Fe (Fm-3m, #225), (1 1 1) surface plane, slab thickness = 3.9 Å / r2SCAN meta-GGA (remark: doubtful) / D(E) averaged from about 0.2 eV below to about 0.2 eV above EF: 1.895 states/eV per atom
TiW2 (C2/m, #12), (0 0 1) surface plane, slab thickness = 9.0 Å / r2SCAN+SOC / D(E) averaged from about 0.2 eV below to about 0.2 eV above EF: 0.895 states/eV per atom
NiSiV (F-43m, #216) / optB86b-vdW / D(E) averaged from about 0.2 eV below to about 0.2 eV above EF: 1.331 states/eV per atom / average Fermi velocity: 1.425 10⁵ m/s / spin polarization around the Fermi energy: 77.92 % / maximum site-projected spin moment: 0.744 μB
CeSi (Pnma, #62) / DFT (PBEsol) / D(E) averaged from about 0.2 eV below to about 0.2 eV above EF: 2.780 states/eV per atom / spin polarization around the Fermi energy: 43.54 % / maximum site-projected spin moment: 0.440 μB
ReRu (R-3m) / LDA (VWN) / D(E) averaged from about 0.2 eV below to about 0.2 eV above EF: 0.976 states/eV per atom / average Fermi velocity: 5.706 10⁵ m/s
ordered Mg0.25Cd0.75 (Pm-3m, #221), (1 1 1) surface plane, slab thickness = 7.7 Å / DFT (PBE) / D(E) averaged from about 0.2 eV below to about 0.2 eV above EF: 0.530 states/eV per atom
NbO4Ti (Cmmm, #65), (1 0 0) surface plane, slab thickness = 6.6 Å / DFT (PBE) / D(E) averaged from about 0.2 eV below to about 0.2 eV above EF: 0.442 states/eV per atom
L10 NiFe (P4/mmm), (101) surface, 8.2 Å film / DFT (PBE) / D(E) averaged from about 0.2 eV below to about 0.2 eV above EF: 0.916 states/eV per atom / spin polarization around the Fermi energy: -65.18 % / maximum site-projected spin moment: 2.819 μB
AgRu (P-6m2, #187), (11-20) surface plane, slab thickness = 5.4 Å / DFT (PBEsol) / D(E) averaged from about 0.2 eV below to about 0.2 eV above EF: 1.189 states/eV per atom
PtSi2Zr (Pmn21, #31), (1 0 0) surface plane, slab thickness = 6.1 Å / BLYP / D(E) averaged from about 0.2 eV below to about 0.2 eV above EF: 0.512 states/eV per atom
Lu2PbPd2 (P4/mbm, #127), (1 0 0) surface plane, slab thickness = 3.8 Å / DFT (PBEsol) / D(E) averaged from about 0.2 eV below to about 0.2 eV above EF: 0.643 states/eV per atom
CuInNi (P3m1, #156), (11-20) surface plane, slab thickness = 4.2 Å / DFT-LDA / D(E) averaged from about 0.2 eV below to about 0.2 eV above EF: 0.689 states/eV per atom
Ag3Au, thin film exposing the (111) face, thickness of about 7 Å, with substitution of the outermost Ag by Mg / PBE+D3(BJ) / D(E) averaged from about 0.2 eV below to about 0.2 eV above EF: 0.365 states/eV per atom
rock-salt VC (Fm-3m), (001) surface, 4.2 Å film / DFT (PBE) / D(E) averaged from about 0.2 eV below to about 0.2 eV above EF: 0.501 states/eV per atom
CuAl2-type FeSn2, (1 0 1) surface plane, slab thickness = 4.1 Å / DFT-LDA (remark: not the ground state) / D(E) averaged from about 0.2 eV below to about 0.2 eV above EF: 0.713 states/eV per atom / spin polarization around the Fermi energy: -4.55 % / maximum site-projected spin moment: 2.110 μB
B4Cr (Immm, #71), (1 1 0) surface plane, slab thickness = 4.8 Å / DFT (PBE) (remark: doubtful) / D(E) averaged from about 0.2 eV below to about 0.2 eV above EF: 0.503 states/eV per atom